DFT results

formula; system; theory; remark; saddle-point energy with respect to the gaseous reactant [eV]
the reaction Rh(EtCp)(cod)* → Rh(cyclo[CH2CH2CHCHCH2CHCHCH])(EtCp)* + H* on Rh(111) precovered with 1.3 (EtCp) per nm²; 1.57 nm² cell, cod: 1,5-cyclooctadiene; r2SCAN+rVV10//rev-vdW-DF2; "the same calculation in rev-vdW-DF2 missed its lab check on clean surfaces' barriers; any barrier to entering the layer is left out; the slab's lower magnetic state isn't used"; -1.10
loss of one F atom from adsorbed RuOF₄ to the Ru(0001) surface, leaving RuOF₃* and F*, at a zinc precoverage of 15.7 atoms per nm²; supercell area of 1.02 nm²; rev-vdW-DF2; "this method missed its lab check on clean surfaces' barriers; the barrier may be far too high, as the path may not begin at the reactant's lowest pose"; -2.36
N₂H₄* dissociation to 2 NH₂* on Ir(111) with 1.2 ethylcyclopentadienyl (EtCp) per nm²; supercell area of 1.61 nm²; RPBE//rev-vdW-DF2; any barrier to entering the layer is left out; -0.20
MoF₆* → MoF₅* + F* on Mo(321) already carrying 5.4 × 10¹⁴ CH₃/cm²; supercell area of 1.11 nm²; r2SCAN+rVV10//rev-vdW-DF2; "the same calculation in rev-vdW-DF2 missed its lab check on clean surfaces' barriers; further bonds break past the saddle"; -4.20